Computed values

When RbY2CuS4 (Cmcm) is calculated with r2SCAN+rVV10, the density ρ is 4.10 g cm⁻³, the decomposition energy (negative if stable) is -24 meV/atom and the cohesive energy E<sub>c</sub> is 5.18 eV atom⁻¹.
We ran r2SCAN+rVV10 on PbBrCl (No. 62) and found that its maximum zone-center phonon frequency without the nonanalytic correction is 199 cm-1, its dominant Raman peak position (120–400 cm⁻¹ window) is 154 cm-1, its scattering efficiency S of the strongest band at Raman shifts from 120 to 400 cm⁻¹ is 383.4 10⁻⁹ per cm and steradian, its total Raman scattering efficiency in the 120–400 cm⁻¹ range (excluding LO modes) is 573.2 10⁻⁹ per cm and steradian and its Raman area ratio A<sub>peak</sub>/A<sub>total</sub> (strongest peak within 120–400 cm⁻¹ over full spectrum) is 24 %.
We ran r2SCAN+rVV10 on YHI (No. 166) and found that its density ρ is 5.15 g cm⁻³, its decomposition energy (negative if stable) is -40 meV/atom, its cohesive energy E<sub>c</sub> is 3.90 eV atom⁻¹ and its total DOS at the Fermi energy is 0.11 per eV per atom.
We ran a learned potential, which relaxed it where DFT didn't on LiTi2Sn (Fm-3m) and found that its volume of the structure optimised with an ML potential alone is 17.33 Å^3/atom, its formation energy after relaxation with a machine-learned potential only is -0.158 eV atom⁻¹ and its energy above the convex hull after relaxation with a machine-learned potential alone is 219 meV/atom.
When In<sub>2</sub>AgSe<sub>3</sub>I (No. 1) is calculated with r2SCAN+rVV10, the net magnetic moment μ is 0.00 μB per atom.
We ran r2SCAN with independent particles and HSE06's gap, at 589 nm on Be<sub>2</sub>Ba<sub>7</sub>O<sub>6</sub>Te<sub>3</sub> (No. 166) and found that its birefringence at 589 nm (if below the direct band gap) is 0.033 and its real part of the refractive index at 589 nm (provided the direct gap exceeds the photon energy) is 2.16.
We ran r2SCAN on Cs3Na2TaO5 (Cc) and found that its formation energy per atom is -2.06 eV atom⁻¹.
When SrTe (P63/mmc) is calculated with r2SCAN, the density ρ is 4.68 g cm⁻³, the decomposition energy (negative if stable) is 63 meV/atom and the cohesive energy E<sub>c</sub> is 4.01 eV atom⁻¹. Experimentally, SrTe (Fm-3m) has a cohesive energy of 165 kcal/mol. Experimentally, SrTe (rock-salt, Fm-3m) has a density of 4.83 g/cm³.
We ran r2SCAN on CaBaH<sub>3</sub> (No. 221) and found that its net magnetic moment μ is 0.00 μB per atom.
We ran r2SCAN+rVV10 on Li<sub>2</sub>SiN<sub>2</sub> (No. 122) and found that its calculated smallest direct band-gap energy E<sub>g</sub>,dir is 4.60 eV.
We ran r2SCAN+rVV10 on Na<sub>4</sub>H<sub>2</sub>Cl (No. 166) and found that its optical transmission window width above the lowest-energy plasmon is 2.34 eV, its photon-energy span of the hyperbolic band is 1.34 eV, its chroma C* is 12, its CIELAB L* is 31, its CIELAB a* is 0.00 and its CIELAB b* is -12.
When BeN<sub>3</sub>Cl (No. 174) is calculated with r2SCAN+rVV10, the net magnetic moment μ is 0.00 μB per atom.
We ran r2SCAN on Au<sub>5</sub>La (No. 216) and found that its volume per atom is 20.4 Å^3/atom.
We ran r2SCAN on TaGeAs (No. 129) and found that its net magnetic moment μ is 0.00 μB per atom.
We ran HSE06+D3 on Ge<sub>2</sub>TeI<sub>2</sub> (No. 166) and found that its calculated band gap is 1.52 eV.
We ran r2SCAN on RbNaI<sub>2</sub>O<sub>6</sub> (No. 14) and found that its formation energy per atom is -0.94 eV atom⁻¹.